{"formula": "rhombohedral Mg5Te4Se", "sg": "R3m", "xc": "HSE06+D3", "theoretical band-gap energy [eV]": 1.6}
{"formula": "MgH2", "sg": "P-3m1", "xc": "DFT (r2SCAN)", "heat of formation [eV atom⁻¹]": -0.2, "observed": "MgH2 (rutile, P42/mnm): formation enthalpy -75.3 kJ/mol"}
{"formula": "trigonal Ca3PbSnAs2Se2", "sg": "P-3m1", "xc": "hybrid DFT (HSE06)", "theoretical band-gap energy [eV]": 0.7}
{"formula": "orthorhombic Lu2TiO5", "sg": "Pnma", "xc": "hybrid DFT (HSE06)", "mean atomic volume [Å³/atom]": 13}
{"formula": "rhombohedral zinc metal (Zn)", "sg": "R-3m", "xc": "r²SCAN+rVV10", "elongation of the Wulff polyhedron": 1, "equilibrium morphology flatness": 1.52, "Wulff area ratio A_{hkl}/A_total for the dominant form [%]": 35, "average surface energy γ_avg of the Wulff particle [J/m2]": 0.83, "formation energy at a particle size of 5 nm [eV atom⁻¹]": 0.107, "particle sphericity from the Wulff construction": 0.89, "observed": "Zn (phase not stated): mean surface energy 0.83 J/m² (high temperature, printed temperature unit doubtful)"}
{"formula": "orthorhombic Zr16TlPbC8Te6", "sg": "Amm2", "xc": "DFT (r2SCAN)", "volumetric mass density [g/cc]": 7.74, "energy relative to competing phases [meV atom⁻¹]": 37, "cohesive energy [eV atom⁻¹]": 6.28, "N(E_F) [per eV per atom]": 0.26}
{"formula": "Y2Be17", "sg": "R-3m", "xc": "DFT (r2SCAN)", "volumetric mass density [g/cc]": 2.82, "cohesive energy [eV atom⁻¹]": 3.98, "N(E_F) [per eV per atom]": 0.182}
{"formula": "rhombohedral PbHgS2", "sg": "R-3m", "xc": "G0W0 with spin-orbit coupling", "theoretical band-gap energy [eV]": 0.6}
{"formula": "orthorhombic Y7AlW8O32", "sg": "Fmmm", "xc": "r²SCAN+U", "rigidity modulus [GPa]": 74, "E [GPa]": 197}
{"formula": "monoclinic Cu2HgSnSe3S", "sg": "Cm", "xc": "r²SCANh", "theoretical E_g (direct) [eV]": 0.35, "volumetric mass density [g/cc]": 6.27, "energy relative to competing phases [meV atom⁻¹]": 4}
{"formula": "triclinic Cu2Si2O5", "sg": "P1", "xc": "r²SCAN+U+rVV10", "volumetric mass density [g/cc]": 3.42}
{"formula": "RbZr4N5", "sg": "R-3m", "xc": "DFT (r2SCAN)", "Wulff area ratio A_{hkl}/A_total for the dominant form [%]": 59, "elongation of the Wulff polyhedron": 1, "particle sphericity from the Wulff construction": 0.67, "formation energy at a particle size of 5 nm [eV atom⁻¹]": -1.560}
{"formula": "trigonal SnGe8", "sg": "P-3", "xc": "hybrid DFT (HSE06)", "theoretical band-gap energy [eV]": 0.4}
{"formula": "orthorhombic Gd2Th2UO10", "sg": "Immm", "xc": "DFT (r2SCAN)", "rigidity modulus [GPa]": 77, "E [GPa]": 205}
{"formula": "Ac3MgIr", "sg": "Cmcm", "xc": "DFT (PBEsol)", "rigidity modulus [GPa]": 14, "E [GPa]": 37}
{"formula": "hexagonal ditantalum carbide (Ta2C)", "sg": "P63mc", "case": "(10-13) surface plane", "xc": "DFT (r2SCAN)", "E_surf [J/m2]": 3.3}
{"formula": "monoclinic PrNdF6", "sg": "C2", "xc": "DFT (r2SCAN)", "remark": "4f moments left out", "net magnetic moment μ [μB/atom]": 0.0}
{"formula": "trigonal AlTi2S6", "sg": "P-31m", "xc": "vdW-DF3-opt2", "heat of formation [eV atom⁻¹]": -1.2}
{"formula": "monoclinic magnesium pyrovanadate (Mg2V2O7)", "sg": "C2/c", "xc": "DFT (r2SCAN)", "rigidity modulus [GPa]": 35, "E [GPa]": 88}
{"formula": "orthorhombic Pt2GaSi", "sg": "Pmn21", "xc": "DFT (r2SCAN)", "net magnetic moment μ [μB/atom]": 0.0}
{"formula": "monoclinic Ba2Si2Se", "sg": "C2/c", "case": "neutral vacant selenium site, Se-rich", "xc": "DFT (r2SCAN)", "formation enthalpy [eV]": 4.8}
{"formula": "cubic TaCoGe", "sg": "F-43m", "case": "interstitial hydrogen", "xc": "DFT (r2SCAN)", "remark": "in a cell of 12 atoms, may include the filling of a band", "binding energy of a single interstitial H atom [eV]": -1.48}
{"formula": "triclinic LiSr4Pt6AlF36", "sg": "P1", "xc": "DFT (r2SCAN)", "mean atomic volume [Å³/atom]": 15}
{"formula": "tetragonal Pd4Pt4Bi", "sg": "I4/mmm", "xc": "r²SCAN+rVV10", "rigidity modulus [GPa]": 49, "E [GPa]": 138}
{"formula": "triclinic Rb3Ba5TiNb2VO15(O2)", "sg": "P1", "xc": "an optimally tuned hybrid with spin-orbit coupling", "theoretical band-gap energy [eV]": 5.8}
{"formula": "MgHfN2", "sg": "I41/amd", "xc": "r²SCANh", "theoretical E_g (direct) [eV]": 1.81, "theoretical E_g (with SOC) [eV]": 1.74, "volumetric mass density [g/cc]": 8.62, "energy relative to competing phases [meV atom⁻¹]": -169}
{"formula": "trigonal MnPt3Se7", "sg": "P-3", "xc": "r²SCAN+rVV10", "net magnetic moment μ [μB/atom]": 0.0}
{"formula": "monoclinic K2InGaS4", "sg": "C2/c", "xc": "hybrid DFT (HSE06)", "theoretical E_g (direct) [eV]": 3.39, "theoretical E_g (with SOC) [eV]": 3.38}
{"formula": "CeIn(BO3)2", "sg": "R-3", "xc": "hybrid DFT (HSE06)", "theoretical band-gap energy [eV]": 3.9}
{"formula": "orthorhombic Gd2FeSbO7", "sg": "Imma", "xc": "r²SCAN+U", "remark": "the magnetic order is undecided", "max. atomic moment [μ_B]": 6.85, "saturation magnetization [T]": 0.00, "energy of the lowest non-ferromagnetic order relative to the ferromagnetic state [meV per magnetic atom]": -21}
{"formula": "trigonal CsHf12N15", "sg": "P-31m", "xc": "DFT (r2SCAN)", "heat of formation [eV atom⁻¹]": -1.8}
{"formula": "rhombohedral Na(HNO3)3(NO3)", "sg": "R3", "xc": "r²SCAN+rVV10", "net magnetic moment μ [μB/atom]": 0.0}